Computed values

Compound; Symmetry; System; Method; Remark; Result
ZrNb4CrC6; P2/m; neutral Nb vacancy (site 2 of 2), simulation box of 24 atoms; r2SCAN+rVV10; not the ground state; "density of states N(E) averaged over approximately EF ± 0.4 eV 0.294 states/eV per atom; spin polarization near EF 20.90 %; net spin magnetic moment per cell 3.802 μB; largest local spin magnetic moment μ_spin 2.171 μB"
ordered Bi2Se0.5Te2.5; Imm2; -; r2SCAN+rVV10; -; density of states N(E) averaged over approximately EF ± 0.4 eV 0.578 states/eV per atom
Sb2NiCS2; Cm; -; r²SCAN; -; density of states N(E) averaged over approximately EF ± 0.4 eV 0.501 states/eV per atom
AgBiTe2; R-3m; -; r2SCAN+D3(BJ); -; density of states N(E) averaged over approximately EF ± 0.4 eV 0.153 states/eV per atom
Ba8Sb5Te; I-4; neutral Sb vacancy (site 2 of 2), simulation box of 28 atoms; PBEsol; doubtful: the average over energy may be far from the value at the Fermi level itself, and can even change the other way; density of states N(E) averaged over approximately EF ± 0.4 eV 0.132 states/eV per atom
LaAu6Si2; P4/mmm; -; MS0; -; density of states N(E) averaged over approximately EF ± 0.4 eV 0.335 states/eV per atom
Ti2VSi2Ge; Cmmm; neutral antisite vanadium on the Ge sublattice, simulation box of 36 atoms; r²SCAN; -; density of states N(E) averaged over approximately EF ± 0.4 eV 0.680 states/eV per atom
Ta3Mo5; Im-3m; -; TM; -; density of states N(E) averaged over approximately EF ± 0.4 eV 0.596 states/eV per atom
Zr2TaSnSe8; -; neutral Ta-on-Zr antisite (site 1 of 2) in a sheet, 36-atom cell; PBEsol; -; density of states N(E) averaged over approximately EF ± 0.4 eV 0.283 states/eV per atom
Heusler MnCo2Ge; -; Mn-site Lu, 1 in every 8 substituted; r2SCAN+rVV10; -; "density of states N(E) averaged over approximately EF ± 0.4 eV 0.371 states/eV per atom; spin polarization near EF 56.37 %; net spin magnetic moment per cell 36.16 μB; largest local spin magnetic moment μ_spin 3.337 μB"
TiIrCoAl; F-43m; Fe substituting for Ir, 1 in 8; PBEsol; -; "density of states N(E) averaged over approximately EF ± 0.4 eV 0.480 states/eV per atom; net spin magnetic moment per cell 6.985 μB; largest local spin magnetic moment μ_spin 0.840 μB"
Ca2ZrPt3Ge4; P-4m2; Ge-site As (site 2 of 3), 25% As-doped; MS-B86bl; -; density of states N(E) averaged over approximately EF ± 0.4 eV 0.415 states/eV per atom